YHf2Ir3 (P4/mmm) / DFT (r2SCAN) / EFG Vzz (Hf) 3.80 ×10²¹ V/m² / magnitude of CQ(Hf) 309 MHz / highest NQR transition frequency for Hf 66.3 MHz
Co59Fe28Y13 glass / DFT (r2SCAN) (remark: a learned potential made the glass; the density missed its lab check) / mean coordination by solid-angle shells 12.380 / mean bond length by solid-angle shells 2.67 Å
Ti4InSb (C2/m) / r2SCAN + SOC / magnetocrystalline anisotropy coefficient 0.041 MJ/m³ / MCA energy 0.0071 meV per magnetic atom
La2Si (C2/m) / DFT (r2SCAN) / EFG Vzz (Si) 2.59 ×10²¹ V/m² / EFG asymmetry parameter η at the Si site 0.64
Ti4FeIr (P4/mmm), 193Ir Mössbauer spectrum / DFT (r2SCAN) / Mössbauer quadrupole splitting of iridium -0.97 mm/s / EFG Vzz (Ir) -6.30 ×10²¹ V/m² / EFG asymmetry parameter η at the Ir site 0.00
CdO (R3m), holes in the valence band / HSE06 + SOC / peak thermoelectric power factor per relaxation time at 300 K 12 ×10¹⁰ W/(m K² s) / peak thermoelectric power factor per relaxation time at 600 K 34 ×10¹⁰ W/(m K² s) / peak thermoelectric power factor per relaxation time at 900 K 56 ×10¹⁰ W/(m K² s)
Ni3PtSi4 (Pmm2) / DFT (r2SCAN) / EFG Vzz (Pt) -15.9 ×10²¹ V/m² / EFG asymmetry parameter η at the Pt site 0.03
Ti4RhIr (C2/m) / DFT (r2SCAN) / EFG asymmetry parameter η at the Rh site 0.35 / EFG Vzz (Ir) -9.65 ×10²¹ V/m² / EFG asymmetry parameter η at the Ir site 0.02 / magnitude of CQ(Ir) 190 MHz / highest NQR transition frequency for Ir 95.2 MHz
NiPd14Zn (Amm2) / r2SCAN + SOC / magnetocrystalline anisotropy coefficient 0.11 MJ/m³ / MCA energy 0.16 meV per magnetic atom
SrLa4ON4 (I4/m) / HSE06 + SOC / intrinsic conductivity per unit relaxation time (σ/τ) at T = 600 K 4.3e-05 ×10¹⁸ per Ω m s / intrinsic conductivity per unit relaxation time (σ/τ) at T = 900 K 0.0056 ×10¹⁸ per Ω m s
CsAuTe3 (C2/c) / r2SCAN+rVV10 / EFG Vzz (Au) -42.5 ×10²¹ V/m² / EFG asymmetry parameter η at the Au site 0.01
RaLa2FeS5 (I4/mcm) / r2SCAN shifted to the HSE06 gap / linear absorption coefficient (direct transitions, 589 nm) 32 per μm
ordered Bi2Te1.5S1.5 (R3m), holes in the valence band / HSE06 + SOC / 600 K Seebeck coefficient when doped to 1e+18 carriers per cubic centimeter 6 uV/K / 600 K Seebeck coefficient when doped to 1e+19 carriers per cubic centimeter 55 uV/K
BaWTeO5F2 (P21/c), electrons / r2SCAN + SOC (remark: The electrons are so heavy that they may hop rather than move in bands, which the calculation assumes) / peak thermoelectric power factor per relaxation time at 600 K 6.1 ×10¹⁰ W/(m K² s) / peak thermoelectric power factor per relaxation time at 900 K 8.3 ×10¹⁰ W/(m K² s)
Ti3CrPt12 (P4/mmm) / r2SCAN + SOC / magnetocrystalline anisotropy coefficient -0.53 MJ/m³ / MCA energy -0.80 meV per magnetic atom
ordered Mg0.8Cd0.2S (P3m1), conduction-band electrons / HSE06 + SOC / 900 K Seebeck coefficient when doped to 1e+18 carriers per cubic centimeter -451 uV/K / 900 K Seebeck coefficient when doped to 1e+19 carriers per cubic centimeter -253 uV/K / 900 K Seebeck coefficient when doped to 1e+20 carriers per cubic centimeter -74 uV/K